We ran transition-state theory on r²SCAN+rVV10 on an Au adatom on Ir(100) (remark: this method missed its lab check on barriers) and found that its hopping rate per path in the easiest direction at 25 °C is 150 s⁻¹, its hopping rate per path in the easiest direction at 100 °C is 16000 s⁻¹, its hopping rate per path in the easiest direction at 250 °C is 3.2e+06 s⁻¹ and its hopping rate per path in the easiest direction at 400 °C is 6.2e+07 s⁻¹.
We ran rev-vdW-DF2 on the reaction Ru(C2H5)Cp(CO)2* → Ru(CH3CH)Cp(CO)2* + H* on Ru(0001) precovered with 5.0 O per nm² (A = 1.59 nm²) (remark: this method missed its lab check on clean surfaces' barriers) and found that its E_TS − E_IS, with the adsorbed reactant as initial state is 0.50 eV.
We ran ωB97M-V//ωB97X-D3(BJ) on the gas-phase dissociative electron attachment e⁻ + Cu(acac)(NMe3) → Cu(NMe3)⁻ (as loosely held pieces) + acac (acac: acetylacetonato) (remark: not checked against measurements) and found that its E_th (thermochemical, 0 K) is 3.43 eV.
When a Ga atom (neighbours O at 1.81, 1.82 and 1.88 Å; H at 1.66 Å; nearest metal Zn at 2.93 Å; 1.66 Å from the defect) at an O vacancy holding two H (charge +2; as one H on metal and a hydroxyl; the missing O was bonded to 2 Ga and 1 Zn; nearest metals Zn at 1.7 Å, Ga at 1.8 Å, Ga at 3.0 Å, Ga at 3.1 Å and Ga at 3.6 Å) in amorphous oxide of Ga and Zn in the atomic ratio 1:1 is calculated with DFT (r2SCAN) (remark: such values missed their lab check; a learned potential made the glass; includes a lasting rearrangement of the glass), the NQCC C_Q for Ga-71 is -14.2 MHz and the η (EFG) is 0.43.
We ran ωB97M-V/C-PCM//B3LYP-D4 on the aqueous cleavage of the Si-Si bond of Si(OH)-Si at a corner of a ten-atom cage cut from silicon and capped with H, as on a (111) face (a cluster model of silicon) by HF with H3O⁺ (explicit solvation by 3 extra waters, 1 molar etchant in preassociated form, associative channel) (remark: this method missed its lab check) and found that its ΔG of the reactant complex vs. separated reactants (25 °C) is 26.3 kJ mol⁻¹, its Gibbs free energy difference ΔG at 25 °C of transition state 1 (Si-F formation accompanied by H transfer) with respect to the sum of the isolated reactants is 89.0 kJ mol⁻¹, its relative Gibbs energy of the intermediate adduct (25 °C, separated reactants taken as zero) is 82.1 kJ mol⁻¹, its second transition-state free energy at 25 °C for silicon–silicon bond cleavage with 3 hydrogen transfers, referenced to infinitely separated reactants is 126.9 kJ mol⁻¹ and its ΔG_PC relative to isolated reactants (T = 25 °C) is -66.4 kJ mol⁻¹.
When an O vacancy near the o-HfO₂(100)/a-SiO₂ interface (5.0 Å into the amorphous SiO2 from interface 1, total charge 0, reaction: Si-Si + H2O → Si-OH + H-Si) is calculated with r²SCAN+rVV10 (remark: one path at one site in one model; may include a change elsewhere in the stack; the products have a lower arrangement; not checked against measurements), the reverse activation energy is 2.52 eV.
We ran DFT (r2SCAN) on an In atom (with a share of the trapped electrons; neighbours O at 2.10, 2.19, 2.25 and 2.30 Å; nearest metal Ga at 2.67 Å; 1.52 Å from the defect) at an O vacancy with one H 3.5 Å away (charge -1; as H on metal; the missing O was bonded to 1 In and 2 Ga; the metals nearest to the vacant site are In at 1.5 Å, Ga at 1.7 Å, In at 2.6 Å, Ga at 2.9 Å and Ga at 3.2 Å) in amorphous oxide with a metal composition of In:Ga:Zn = 1:2:1 (remark: such values missed their lab check, which had only other elements; a learned potential made the glass; metals trap two of the electrons, and in HSE06 such forms are almost never as stable as charge +1) and found that its C_Q (e²qQ/h) of ¹¹⁵In is -365 MHz and its η (EFG) is 0.31.
When an In atom (bonded to 6 O; 3.98 Å from the defect) at an O vacancy holding two H (charge +2; as one H on metal and a hydroxyl; the missing O was bonded to 3 Ga; nearest metals Ga at 1.9 Å, Ga at 2.0 Å, Ga at 2.4 Å, In at 3.3 Å and Ga at 3.3 Å) in amorphous oxide of In and Ga in the atomic ratio 1:1 is calculated with DFT (r2SCAN) (remark: not checked against measurements; a learned potential made the glass; without the cell's charged background, about 0.2 eV higher per unit of positive charge; with the core hole its sign may differ), the initial-state In 1s core-level binding energy shift relative to the In average in the defect-free film is -0.10 eV and the defect-induced initial-state shift in the In 1s binding energy of the same atom is 0.18 eV.
We ran DFT (r2SCAN) on a Ga atom (bonded to 4 O; to 5 O without the defect; 2.57 Å from the defect) at interstitial H (charge -1; as H on metal; nearest metals Ga at 1.6 Å, Ga at 2.6 Å, Ga at 2.7 Å, Ga at 2.8 Å and Zn at 2.9 Å) in amorphous Ga-Zn oxide (Ga:Zn = 5:1) (remark: such values missed their lab check; a learned potential made the glass; usually not the lowest form at this charge) and found that its NQCC C_Q for Ga-71 is 16.3 MHz and its η (EFG) is 0.88.
When a surface Rh atom (bonded to 9 Rh, and to O of the adsorbate; 0.1 Å above the adsorbate-free surface's top heavy atom) beside intact adsorbed WOCl4 on clean Rh(111) (adsorption density 1.01 nm⁻²) is calculated with RPBE ΔSCF on r²SCAN+rVV10 geometries (remark: its lab check passed, but had no case like this; partly dissociated, with a bond stretched by over 18%; at best metastable, as a reacted form is lower), the binding energy of the Rh 3d5/2 photoemission line (zero at the Fermi level, calibrated using one measured line) is 307.05 eV and the ΔBE(Rh 3d5/2) vs. the substrate peak is -0.17 eV.
When Ge on Si's site at the C core of the Frank partial of vacancy type in SiC (space group P63mc) (4H polytype, Burgers vector 1/4[0001], line along ⟨11-20⟩, fault plane (0001), lowest core structure found, one defect per 12.3 Å of line) is calculated with DFT (r2SCAN), the Ge nearest-neighbour distance at the dislocation core (q = 0) is 1.95 Å, the q_Löwdin(Ge) at the dislocation core, defect charge q = 0 is 0.56 e, the core-centre distance of the minimum-energy site, charge 0 is 2.7 Å and the percentage excess in Voronoi volume, in the pristine core, at its preferred site in charge state 0 is 10.4 %.
We ran rev-vdW-DF2 on P(ads) on RuAl(110), Al/Ru-terminated and found that its net Bader charge of the adsorbate is -0.38 e, its adsorption-induced work function change at a coverage of one adsorbate per 1.01 nm² is 0.05 eV and its ω_max of the adsorbate (harmonic) is 354 cm^-1.
When tin impurity atoms dissolved in TiN (space group Fm-3m, #225) (chemical potentials bounded by the elemental phases or spontaneous vacancy formation, competing compounds not considered) is calculated with DFT (r2SCAN) (remark: this method missed its lab check), the equilibrium activation energy for diffusion by the N vacancy mechanism, relative to its most stable site (Ti-rich limit) is 5.68 eV and the activation energy for N-vacancy-mediated diffusion at equilibrium under N-rich conditions, referenced to the most stable site is 12.33 eV.
When a complex of a N antisite on the B site and C substituting for B in hexagonal BN (at the measured lattice, charge 0, spin 1/2, about C1 symmetry, nucleus: N with 1 C at 1.28 Å and 1 B at 1.44 Å, 2.21 Å from the atom with the most spin) is calculated with hybrid DFT (HSE06), the ¹⁴N principal hyperfine coupling constant (smallest in magnitude) is 29.8 MHz, the principal component of A(¹⁴N) with the second-largest magnitude is 30.8 MHz, the largest-magnitude principal value of the ¹⁴N hyperfine tensor is 41.3 MHz and the core contribution to A_iso(¹⁴N) is -2.17 MHz.
We ran TASK on an O vacancy with added 2 F near the interface of amorphous HfO2 on amorphous Al2O3 (0.1 Å into the amorphous Al2O3 from interface 1) (remark: one site in one model; a metastable level in HSE06; includes a wider rearrangement of the stack; its depth differs with its charge; the same calculation in HSE06 missed its lab check) and found that its +1/0 CTL referenced to the VBM of amorphous HfO₂ is 0.29 eV.
When an O atom (of a hydroxyl; neighbours Zn at 1.93 Å (which has 4 O), Zn at 1.97 Å (4 O); H at 0.982 Å; 0.98 Å from the defect) at interstitial H (charge +1; as a hydroxyl; nearest metals Zn at 2.4 Å, Zn at 2.6 Å, Zn at 2.6 Å, Zn at 2.8 Å and Zn at 2.9 Å) in amorphous oxide of In and Zn in the atomic ratio 1:5 (broadened by 1 eV, energy scale aligned to the experimental peak of ZnO) is calculated with LAK with a full core hole on r²SCAN geometries (remark: such values missed their lab check; a learned potential made the glass; includes a lasting rearrangement of the glass), the onset energy of the oxygen K-edge NEXAFS spectrum at the 0.25 Mb level is 533.53 eV, the O K-edge XAS centroid (528–548 eV) is 539.33 eV and the O K-edge NEXAFS peak energy (sole peak) is 537.6 eV.
We ran r²SCAN+rVV10//rev-vdW-DF2 on Si₂Cl₆ adsorbed on the CH₃-precovered Si-terminated NbSi₂(10-12) surface (6.5 CH₃/nm²) (A = 1.53 nm²) (remark: the same calculation in rev-vdW-DF2 missed its lab check on clean surfaces; the surface itself rearranges; may include a further rebuilding of the surface) and found that its E_ad (negative = bound) is -0.52 eV and its adsorption energy difference from the bare surface (positive if weaker) is 0.02 eV.
We ran DD-r²SCAN on interstitial H next to interstitial O in monoclinic HfO2 (space group P21/c) (net spin 1 μB at charge -2 and 0 μB at charge -3, in a metastable form at charge -2) (remark: one charge is never the lowest (negative U); the pair isn't bound at some charges; such values missed their lab check) and found that its reorganisation energy λ for q = -2, starting at the q = -3 equilibrium geometry is 1.64 eV, its S (q = -2, from the q = -3 geometry) is 40, its effective phonon frequency ħΩ for charge state -2 in the -2/-3 configuration coordinate diagram is 37 meV, its reorganisation energy λ for q = -3, starting at the q = -2 equilibrium geometry is 2.11 eV, its S (q = -3, from the q = -2 geometry) is 48 and its effective phonon frequency ħΩ for charge state -3 in the -2/-3 configuration coordinate diagram is 41 meV.
We ran DFT (r2SCAN) on β-Ga₂O₃ (C2/m) containing Ce_Ga defects at 6.3×10²⁰ cm⁻³ (1.67% of all Ga sites) (dopants: neutral and periodic, site neighbors: 6 O, lattice: undoped r2SCAN, SOC: off) (remark: the same calculation in HSE06 missed its lab check; dopant states pin the Fermi level, so the carrier count is an estimate) and found that its E_F relative to the VB edge is 3.430 eV and its doping-induced increase in optical bandgap is 0.468 eV.
We ran ωB97M-V/SMD//B3LYP-D4 on the second transition state in the aqueous cleavage of the Si-Ge bond of Si(OH)-Ge at a corner of a ten-atom cage cut from silicon and capped with H, as on a (111) face, with Si elsewhere (a cluster model of SiGe) by OH⁻ (3 further explicit waters, etchant at 1 mol/L, direct path with no adduct; at this point: H transfer) and found that its q_IAO(central Si) is 1.10 e and its leaving Ge atom charge (IAO) is -0.16 e.
When Ca on Ga's site next to interstitial Li in β-Ga2O3 (space group C2/m) (charge +1, spin 1/2, on the Ga site with 6 O at a mean 2.00 Å, about C1 symmetry, nucleus: Ga with 6 O at 1.94 to 2.07 Å, 2.07 Å from the atom with the most spin) is calculated with hybrid DFT (HSE06), the ⁶⁹Ga quadrupole coupling constant is 16.8 MHz, the quadrupole asymmetry parameter is 0.49, the spin density integrated over the atom's Voronoi cell is -0.005 electrons, the s-orbital spin population in the atom's PAW sphere is -0.003 electrons and the local p-channel spin population (PAW-sphere projection) is -0.005 electrons.
When Ge substituting for Bi in BiSbTe₃ (space group P2/m, #10) (ordered alloy) is calculated with hybrid DFT (HSE06), the distance between Ge and its nearest neighbor Te in the -1 charge state is 2.87 Å and the off-center displacement of Ge (charge state -1) is 0.02 Å.
We ran LAK on r²SCAN geometries on an O atom (bonded to 1 Ga and 2 Zn; to 1 Ga and 3 Zn without the defect; 2.81 Å from the defect) at an O vacancy holding one H (charge +1; as H on metal; the missing O was bonded to 1 Ga and 2 Zn; nearest metals Zn at 1.7 Å, Zn at 1.8 Å, Ga at 2.9 Å, Zn at 3.0 Å and Zn at 3.5 Å) in amorphous oxide of Ga and Zn in the atomic ratio 1:5 (remark: such values missed their lab check; a learned potential made the glass) and found that its ¹⁷O quadrupolar coupling constant C_Q is 5.20 MHz.
When a Zn atom (bonded to 4 O; 3.49 Å from the defect) at an O vacancy (charge 0; the missing O was bonded to 1 Ga and 3 Zn; nearest metals Zn at 1.6 Å, Zn at 1.7 Å, Ga at 1.8 Å, Zn at 2.3 Å and Zn at 3.5 Å) in amorphous oxide of Ga and Zn in the atomic ratio 1:2 is calculated with DFT (r2SCAN) (remark: not checked against measurements; a learned potential made the glass; with the core hole its sign may differ), the initial-state Zn 1s core-level binding energy shift relative to the Zn average in the defect-free film is -0.18 eV and the defect-induced initial-state shift in the Zn 1s binding energy of the same atom is 0.01 eV.
We ran DD-PBE0 on HSE06 geometries on a complex of Al substituting for Hf and Al substituting for Hf in HfZrO₄ (space group Pc, #7) (polar orthorhombic phase, Hf and Zr in alternate (001) planes, charge -1, spin 1/2, about C1 symmetry, nucleus: Zr with 7 O at 2.05 to 2.35 Å, 3.52 Å from the atom with the most spin) (remark: this charge is never the stable one) and found that its ⁹¹Zr nuclear quadrupole coupling constant (NQCC) is -27.3 MHz and its spin density integrated over the atom's Voronoi cell is -0.001 electrons.
We ran DFT (r2SCAN) on a Se-site vacancy in ZnSe (charge 0, atom: Zn with 3 Se at 2.38 Å, 3.0 Å from the defect) (remark: the vacancy's electrons may be shared out unevenly) and found that its QTAIM atomic charge of Zn in the ground state is 0.76 e and its shift in the QTAIM atomic charge of Zn from its value in the defect-free crystal is -0.04 e.
When a complex of substitutional S and substitutional C in Si (μ_tot(q = +1) = 1 μB, μ_tot(q = 0) = 0 μB) is calculated with HISS + one-dimensional multiphonon theory with HSE06 coupling (remark: other routes probably dominate; such values missed their lab check badly, and real capture can be far faster), the σ_n (direct multiphonon, 300 K, q = +1) is 7.4e-19 cm².
We ran PBE0-D3(BJ)//ωB97X-D3(BJ) on gaseous Cr(CO)4(OH2)⁺ (quartet, cation of: aquatetracarbonylchromium) (remark: a ground state's spin is unsure) and found that its electronic spin-state splitting E_doublet − E_quartet is 0.16 eV and its sextet–quartet electronic energy gap, E(sextet) − E(quartet) is 0.64 eV.
We ran r²SCAN on r²SCAN+rVV10 geometries on a surface O atom (bonded to In, and to Cl of the adsorbate; 0.8 Å above the adsorbate-free surface's top heavy atom) beside reacted ClF3 (split into ClF2 (on In and O) and F (on In)) on clean In₂O₃(111) (bixbyite, space group Ia-3) (adsorption density 0.56 nm⁻²) (remark: other products may be lower) and found that its Q_Bader of O (ground state) is -0.86 e.
When one impact of a neutral 15 eV Ar atom on (111) face of copper, initially clean, with 9.1 Cl per nm² added (θ = 0°, aim point 0.1 Å from the topmost Cu atom, impact parameters 1.83 Å to Cl at 1.6 Å above the top and 1.97 Å to Cl at 1.6 Å above the top, T = 0 K, depth positive below the host's topmost atom and negative above) is calculated with r²SCAN molecular dynamics (remark: one trajectory, not a mean), the E_kin,slab(t = 79.5 fs) is 8.77 eV, the E_kin,slab(t = 119.7 fs) is 8.08 eV, the E_kin,slab(t = 159.9 fs) is 6.26 eV, the E_kin,slab(t = 200.1 fs) is 5.94 eV, the E_kin,slab(t = 240.3 fs) is 6.40 eV and the E_kin,slab(t = 280.5 fs) is 4.98 eV.
When an unsupported Ø 1.02 nm nanowire with [100] axial orientation, made of Al₃Ti (space group I4/mmm, #139) (D0₂₂ structure, 20 atoms per repeat, Al₁₅Ti₅, 300 K, current along the wire axis) is calculated with DFT (r2SCAN) (remark: not checked against measurements; magnetic here, unlike the bulk, perhaps spuriously; functionals differ widely on its moments; a lower magnetic state may have been missed), the ballistic conductance at -0.2 eV relative to the Fermi level is 4.84 G₀, the ballistic conductance at -0.1 eV relative to the Fermi level is 4.06 G₀, the ballistic conductance at +0.1 eV relative to the Fermi level is 2.26 G₀ and the ballistic conductance at +0.2 eV relative to the Fermi level is 3.41 G₀.
When Ta substituting for Ga in GaAs (defect charge +2, concentration 1e20 cm⁻³, carrier-phonon scattering not included) is calculated with PBEsol (partly with r²SCAN force constants) + T-matrix and Boltzmann transport (remark: the same calculation in r2SCAN missed its lab check on dopants that give free carriers; the defect's scattering is probably a little low; from a small supercell, whose images affect the defect strongly), the κ_L reduction at 300 K is 52 % and the additional thermal resistivity at 300 K is 31 m K/kW.